Computed values

| Compound | Space group | System | Method | Result |
|---|---|---|---|---|
| tetragonal Li2TlAsS4 | #121 | under biaxial strain of +0.5% in the (100) plane | PBEsol | 50th-percentile optical transition energy 4.900 eV; strain energy Es 0.096 meV/atom; average of the two in-plane principal stresses (tension taken as positive) 0.217 GPa |
| orthorhombic N | #71 | - | HSE06+BSE | 50th-percentile optical transition energy 11.64 eV |
| tetragonal Sr2AgCuS2F2 | #115 | - | PBEsol | 50th-percentile optical transition energy 5.603 eV |
| trigonal HgGeS | #156 | - | rev-vdW-DF2 | 50th-percentile optical transition energy 3.125 eV |
| trigonal WTeO6 | #143 | - | r2SCAN | 50th-percentile optical transition energy 5.406 eV; relative energy E_rel (reference: R-3 ordering) -2.179 meV/atom |
| hexagonal ordered In0.25Al0.75Se | #186 | with the lattice vectors of InAl3Te4 | rev-vdW-DF2 | 50th-percentile optical transition energy 4.244 eV |
| Li2Ge2Se3 | C2/m | - | LDA | 50th-percentile optical transition energy 2.675 eV |
| cubic Cs2KRhCl6 | #225 | with the lattice vectors of Cs2AgRhCl6 | r2SCAN | 50th-percentile optical transition energy 9.590 eV |
| rhombohedral Ti2PtNiSi2 | #160 | under uniaxial strain of +2.4% in the [11-20] direction, other dimensions fixed | r2SCAN | 50th-percentile optical transition energy 2.908 eV; strain energy Es 7.429 meV/atom; uniaxial stress (tension positive) 6.626 GPa |
| trigonal HgPbS | #156 | - | v2-sregTM | 50th-percentile optical transition energy 2.773 eV |
| Na2Li2TiS2O2 | C2/m | at 16 GPa | TASK | 50th-percentile optical transition energy 5.379 eV |
| perovskite BiInO3 | #33 | - | PBEsol | 50th-percentile optical transition energy 5.660 eV |
| cubic CdO | #225 | - | LAK | 50th-percentile optical transition energy 6.398 eV |
| monoclinic Cs2CdAsH | #11 | - | r2SCAN | 50th-percentile optical transition energy 3.851 eV |
| monoclinic As3AuO6 | #12 | P = 2 GPa | r2SCAN | 50th-percentile optical transition energy 7.218 eV |
| trigonal K6OSe2 | #164 | +1.5% [1-100]/[0001] shear strain | PBEsol | 50th-percentile optical transition energy 5.378 eV; strain energy Es 0.252 meV/atom; σ_shear 0.192 GPa |
| monoclinic AlBiO3 | #12 | under biaxial strain of +1% in the (001) plane | PBEsol | 50th-percentile optical transition energy 6.144 eV; strain energy Es 1.086 meV/atom; average of the two in-plane principal stresses (tension taken as positive) 1.695 GPa |
| monoclinic FrRbK2Cl4 | #10 | - | r2SCAN | 50th-percentile optical transition energy 11.09 eV |
| rhombohedral Ti3Si4C7 | #160 | - | r2SCAN | 50th-percentile optical transition energy 4.288 eV |
| InAl5SbAs5 | P3m1 | - | PBEsol | 50th-percentile optical transition energy 3.892 eV |
| rhombohedral RaPtCl6 | #166 | under biaxial strain of +0.75% in the (0001) plane | r2SCAN | 50th-percentile optical transition energy 6.219 eV; strain energy Es 0.116 meV/atom; average of the two in-plane principal stresses (tension taken as positive) 0.262 GPa |
| trigonal CoCl3 | #162 | - | G0W0+BSE | 50th-percentile optical transition energy 8.204 eV |
| trigonal HfSn4S4Se6 | #156 | - | rev-vdW-DF2 | 50th-percentile optical transition energy 3.779 eV |
| monoclinic CuBSSe | #9 | - | r2SCAN | 50th-percentile optical transition energy 5.409 eV |